Computed values

- Ca₅Rh₂Au intermetallic [#140]: DFT (r2SCAN) ε″ (interband, 0.5 eV) 63, ε″ (interband, 0.75 eV) 45, ε″ (interband, 1 eV) 31, ε″ (interband, 1.25 eV) 20, ε″ (interband, 1.5 eV) 19, ε″ (interband, 2 eV) 14
- ErNiSi2 [Cmcm]: DFT (r2SCAN) ε″ (interband, 3 eV) 14, ε″ (interband, 5 eV) 9.6
- Hf₂ZrRu₅B₂ (hafnium zirconium ruthenium boride) [#127]: DFT (r2SCAN) ε″ (interband, 3 eV) 25, ε″ (interband, 5 eV) 15
- MnPd₂Ag intermetallic [#139]: DFT (r2SCAN) ε″ (interband, 0.5 eV) 46, ε″ (interband, 0.75 eV) 24, ε″ (interband, 1 eV) 12, ε″ (interband, 1.25 eV) 14, ε″ (interband, 1.5 eV) 22, ε″ (interband, 2 eV) 28
- Au₃Ge₄ (gold germanide) [#12]: DFT (r2SCAN) ε″ (interband, 0.5 eV) 63, ε″ (interband, 0.75 eV) 56, ε″ (interband, 1 eV) 58, ε″ (interband, 1.25 eV) 51, ε″ (interband, 1.5 eV) 39, ε″ (interband, 2 eV) 26
- Ca₄PtAu₂ intermetallic [#166]: DFT (r2SCAN) ε″ (interband, 3 eV) 7.7, ε″ (interband, 5 eV) 4.7
- FeCo₂Zn intermetallic [#123]: DFT (r2SCAN) ε″ (interband, 0.5 eV) 44, ε″ (interband, 0.75 eV) 38, ε″ (interband, 1 eV) 29, ε″ (interband, 1.25 eV) 24, ε″ (interband, 1.5 eV) 27, ε″ (interband, 2 eV) 35
- Ru4Al13 [C2/m]: DFT (r2SCAN) ε″ (interband, 0.5 eV) 31, ε″ (interband, 0.75 eV) 16, ε″ (interband, 1 eV) 10, ε″ (interband, 1.25 eV) 9.8, ε″ (interband, 1.5 eV) 9.7, ε″ (interband, 2 eV) 11
- Sr₂Au₃InGa₄ intermetallic [#115]: DFT (r2SCAN) ε″ (interband, 0.5 eV) 74, ε″ (interband, 0.75 eV) 36, ε″ (interband, 1 eV) 26, ε″ (interband, 1.25 eV) 24, ε″ (interband, 1.5 eV) 18, ε″ (interband, 2 eV) 21
- AgIn₅Te₈ (silver indium telluride) [#216]: r2SCAN+rVV10 ε″ (interband, 3 eV) 14, ε″ (interband, 5 eV) 12
- BaLaS2 [P63/mmc]: r2SCAN+rVV10 ε″ (interband, 3 eV) 0.71, ε″ (interband, 5 eV) 5.3
- NaBa₃Ru₂O₉ (sodium barium ruthenium oxide) [#194]: DFT (r2SCAN) ε″ (interband, 0.5 eV) 11, ε″ (interband, 0.75 eV) 0.45, ε″ (interband, 1 eV) 0.11, ε″ (interband, 1.25 eV) 1.1, ε″ (interband, 1.5 eV) 2.2, ε″ (interband, 2 eV) 0.97
- Ba₂Cu₄InGe₃ (barium copper indium germanide) [#115]: DFT (r2SCAN) ε″ (interband, 0.5 eV) 54, ε″ (interband, 0.75 eV) 32, ε″ (interband, 1 eV) 24, ε″ (interband, 1.25 eV) 22, ε″ (interband, 1.5 eV) 17, ε″ (interband, 2 eV) 11
- GeN₂PTi₄ [#187]: DFT (r2SCAN) ε″ (interband, 0.5 eV) 70, ε″ (interband, 0.75 eV) 43, ε″ (interband, 1 eV) 33, ε″ (interband, 1.25 eV) 30, ε″ (interband, 1.5 eV) 26, ε″ (interband, 2 eV) 24
- skutterudite LaOs₄Sb₁₂: DFT (r2SCAN) ε″ (interband, 0.5 eV) 8.2, ε″ (interband, 0.75 eV) 2.0, ε″ (interband, 1 eV) 3.0, ε″ (interband, 1.25 eV) 4.9, ε″ (interband, 1.5 eV) 18, ε″ (interband, 2 eV) 18
- HfZrBiAs (hafnium zirconium bismuth arsenide) [#164]: DFT (r2SCAN) ε″ (interband, 3 eV) 19, ε″ (interband, 5 eV) 9.5